Calculations on CaLaFeMoO6 (P21) with r2SCAN+U yield a largest longitudinal piezoelectric stress coefficient of 0.77 C/m², a largest longitudinal piezoelectric strain coefficient of 3.7 pC/N, a largest piezoelectric shear coefficient of 7.1 pC/N, a hydrostatic piezoelectric coefficient of 1.8 pC/N, a least principal strain coefficient in a field along the polar axis of -1.3 pC/N and a largest transverse coefficient e31,f of a clamped film of 0.52 C/m².

Calculations on wurtzite-stannite Cu2MgSiSe4 with r²SCAN yield a largest longitudinal piezoelectric stress coefficient of 0.23 C/m², a largest longitudinal piezoelectric strain coefficient of 3.0 pC/N, a largest longitudinal piezoelectric voltage coefficient of 35.7 mV m/N, a largest piezoelectric shear coefficient of 4.1 pC/N, a hydrostatic piezoelectric coefficient of 0.2 pC/N and a largest coupling of a longitudinal thickness vibration of 0.5 %.